According to DD-r²SCANH, C$_{22}$H$_{24}$S$_4$ [P$\bar{1}$] has a theoretical bandgap energy of 3.8 eV.
According to DFT (PBEsol), Cr$_6$SnPb [Pm$\bar{3}$] (lattice parameters set to Mo$_6$SnPb values) has a theoretical bandgap energy of 0.0 eV.